DFT results

- SiH3Br adsorbed on Si/Ti-terminated C54-TiSi2(131) (axes a < b < c): rev-vdW-DF2 (remark: some starts fell apart, so it may be short-lived) d_min(Si–Ti), adsorbate Si to surface Ti 2.56 Å, d_min(H–Ti), adsorbate H to surface Ti 1.85 Å, d_min(Br–Ti), adsorbate Br to surface Ti 2.48 Å, longest Si-H bond length in the adsorbate 1.66 Å, internal Si-Br bond length of the adsorbate 2.71 Å